Formula & Symmetry & System & Method & Remark & Isotropic hyperfine coupling constant a$_{iso}$ for ¹¹⁵In [MHz] & Anisotropic ¹¹⁵In hyperfine interaction constant b (A∥ = a + 2b) [MHz] \\
\hline
bixbyite In$_{2}$O$_{3}$ & - & O–O complex ($\mathrm{O_{i}}$–$\mathrm{O_{i}}$), charge +1, spin 1/2, about C1 symmetry, nucleus: In with 6 O at 2.13 to 2.24 Å, 4.89 Å from the atom with the most spin & PBEsol on HSE06 geometries & the isotropic part lacks core polarization & -4.96 & 0.80 \\
InGaZnO$_{4}$ & #10 & N on the O site, Ga and Zn ordered in rows, charge +1, spin 1, on the O site with 2 Ga and 2 Zn at a mean 1.99 Å, about Cs symmetry, nucleus: In with 6 O at 2.15 to 2.25 Å, 3.12 Å from the atom with the most spin & r2SCAN on HSE06 geometries & this charge is never the stable one; the isotropic part lacks core polarization & -25.9 & -0.18 \\